Calculations on InAl3P4 (Pm, monoclinic) with HSE06@PBE yield a calculated smallest direct gap of 2.478 eV.
With DFT-PBE, we obtain for MgHgF4 (Cmmm, orthorhombic) (+0.8% biaxial strain in the (100) plane) a calculated smallest direct gap of 2.333 eV.
With PBE+D3(BJ), we obtain for CdHgZn2Te4 (I-4, tetragonal) (+2.25% uniaxial strain along [110], other dimensions held) a calculated smallest direct gap of 0.452 eV.
With MS2, we obtain for Pb2ZnS2Se (I-4m2, tetragonal) (remark: doubtful: the gap is so narrow that the bands may be crossed or inverted) a calculated smallest direct gap of 0.780 eV.